[revTPSS] MgGeN2 (P21/c), +2% biaxial strain in the (010) plane, other dimensions held (remark: doubtful): hole mass (harmonic mean over directions) = 0.905 m_e
[DFT (PBEsol)] RbMnSb (P4/nmm, no. 129), biaxial ε_∥ = +3%, (001) plane (remark: doubtful): hole mass (harmonic mean over directions) = 0.913 m_e, energy relative to the unstrained cell = 7.019 meV/atom
[AM05] vacancy-ordered double perovskite Rb2SnCl6 (remark: doubtful): hole mass (harmonic mean over directions) = 1.645 m_e
[MS2] ordered CaSn0.5Ge0.5F4 (P4mm, no. 99) (remark: doubtful): hole mass (harmonic mean over directions) = 4.101 m_e
[r2SCAN meta-GGA] SrPbTi2O6 (Imm2, no. 44) (remark: doubtful): hole mass (harmonic mean over directions) = 1.046 m_e
[vdW-DF-cx] TiSn3O8 (I-42m, no. 121): hole mass (harmonic mean over directions) = 1.736 m_e
[GLLB-SC] KCdCO3F (P-6m2, no. 187) (remark: doubtful): hole mass (harmonic mean over directions) = 5.322 m_e
[DFT-LDA] Sr2HfTiO6 (Amm2), +1% biaxial strain in the (001) plane: hole mass (harmonic mean over directions) = 1.647 m_e
[DFT (PBEsol)] ordered ZnS0.4Se0.4Te0.2 (Imm2, no. 44) (remark: doubtful): hole mass (harmonic mean over directions) = 0.397 m_e
[r2SCAN+rVV10] ZrHfO4 (I-4m2) (remark: doubtful): hole mass (harmonic mean over directions) = 2.313 m_e
[PW91] In4Ga3P5As2 (R3m, no. 160) (remark: doubtful: the gap is so narrow that the bands may be inverted): hole mass (harmonic mean over directions) = 0.061 m_e
[DFT (PBE)] MoSTe, two-dimensional crystal (remark: doubtful): hole mass (harmonic mean over directions) = 5.001 m_e
[DFT (PBE)] Ag5Ti2F13 (C2/m) (remark: doubtful): hole mass (harmonic mean over directions) = 4.563 m_e
[DFT (PBEsol)] PbCdS2 (P3m1, no. 156), under 1 GPa pressure (remark: doubtful): hole mass (harmonic mean over directions) = 0.717 m_e
[DFT (PBEsol)] Pb2BiTaO6 (Amm2, no. 38): hole mass (harmonic mean over directions) = 0.599 m_e
[DFT-LDA] ScZnInO4 (R3m) (remark: doubtful): hole mass (harmonic mean over directions) = 1.834 m_e
[DFT-LDA] LaYO3 (P-3m1, no. 164), biaxial ε_∥ = +0.8%, (0001) plane: hole mass (harmonic mean over directions) = 8.473 m_e, energy relative to the unstrained cell = 1.448 meV/atom, mean in-plane stress, positive in tension = 2.079 GPa
[DFT (PBE)] SiZr2TiO8 (P-4m2, no. 115) (remark: doubtful): hole mass (harmonic mean over directions) = 1.241 m_e
[PBE+D3(BJ)] MgGeO2 (Amm2): hole mass (harmonic mean over directions) = 0.502 m_e
[revPBE+D3(BJ)] CaZn5O6 (P3m1, no. 156): hole mass (harmonic mean over directions) = 0.858 m_e
[DFT (PBE)] ordered Al0.625In0.125Ga0.25Sb0.25As0.75 (Pm, no. 6), -2% strain applied along the [010] axis: hole mass (harmonic mean over directions) = 0.279 m_e
[GFN1-xTB (tight binding)] beta-Si3N4, biaxial ε_∥ = +1%, (10-10) plane: hole mass (harmonic mean over directions) = 1.671 m_e, energy relative to the unstrained cell = 2.412 meV/atom, mean in-plane stress, positive in tension = 3.383 GPa
[DFT-LDA] CdInAlO4 (R3m), +1.5% biaxial strain in the (0001) plane, other dimensions held (remark: doubtful): hole mass (harmonic mean over directions) = 2.806 m_e
[DFT (PBEsol)] Ge3N4 (I-43d, no. 220), biaxial ε_∥ = +0.75%, (111) plane: hole mass (harmonic mean over directions) = 1.462 m_e, energy relative to the unstrained cell = 1.597 meV/atom, mean in-plane stress, positive in tension = 3.231 GPa